| Crystal | Space group | Case | Theory | Result |
|---|---|---|---|---|
| SiC | R-3m | (11-20) surface, 7.7 Å film | DFT (PBE) | average nearest-neighbour interatomic distance 1.692 Å; slab thickness d between the centres of the outermost atoms 6.383 Å; minimum atomic pair distance r_min 1.361 Å |
| Al1 In3 N6 Sc2 | - | (010) slab, about 10 Å thick (on the ordered crystal's own axes), with As for the outermost N | DFT (PBEsol) | average nearest-neighbour interatomic distance 2.186 Å; geometric thickness (center to center of the outermost atoms) 10.90 Å; minimum distance d_min from a substitution site to any atom in the rest of the slab 2.607 Å |
| strontiofluorite (strontium fluoride) | - | (111) surface, 10.1 Å film | DFT (PBE) | average nearest-neighbour interatomic distance 2.522 Å; slab thickness d between the centres of the outermost atoms 8.408 Å; minimum atomic pair distance r_min 2.518 Å |
| IrGa3 | P42/mnm | (100) surface, 9.7 Å film | DFT (PBEsol) | average nearest-neighbour interatomic distance 2.445 Å; slab thickness d between the centres of the outermost atoms 8.616 Å; minimum atomic pair distance r_min 2.376 Å |
| C1 W1 Zr1 | P3m1 | (11-20) surface, 7.9 Å film | DFT (PBE) | average nearest-neighbour interatomic distance 2.120 Å; slab thickness d between the centres of the outermost atoms 6.492 Å; minimum atomic pair distance r_min 1.998 Å |
| Al1 Ga3 N4 | Cm | (010) surface, 7.9 Å film | DFT (PBEsol) | average nearest-neighbour interatomic distance 1.874 Å; slab thickness d between the centres of the outermost atoms 6.433 Å; minimum atomic pair distance r_min 1.793 Å |
| Hf1 S12 Zr3 | - | two-dimensional structure | DFT (PBEsol) | average nearest-neighbour interatomic distance 2.334 Å; geometric thickness (center to center of the outermost atoms) 5.855 Å; a 7.187 Å; b-axis lattice constant 10.14 Å; average bond length from Zr to its 8 closest atoms 2.618 Å; average bond length from Hf to its 8 closest atoms 2.601 Å |
| scheelite-type NaO4I | I41/a | (001) surface, 5.7 Å film | r2SCAN meta-GGA | average nearest-neighbour interatomic distance 1.881 Å; slab thickness d between the centres of the outermost atoms 4.951 Å; minimum atomic pair distance r_min 1.768 Å |